amorphous WO3 slab model of tungsten native oxide with 4.1 OH/nm² relative to an amorphous SiO2 slab with 4.1 OH/nm², initial uptake of Hf(NO3)4 with no inhibitor, partial pressure of the precursor: 10 Pa
functional: transition-state theory on ωB97M-V//r²SCAN+rVV10 (no better than guessing on published processes)
remark: r2SCAN+rVV10 missed its lab check on sticking probabilities; first steps on ideal surfaces, not a film's selectivity; one patch of a glass that a learned potential made; the limits are for a further step that takes 1 s or no time; the slab has a lower form; this approach missed its lab check on selectivity; uptake on oxidised W may be too high
lower bound of log10 of the oxidized-W-to-SiO2 uptake-rate ratio at 150 °C: 0.0
upper limit of the common logarithm of the ratio of the uptake rate on oxidized tungsten to that on SiO2 at 150 °C: 1.1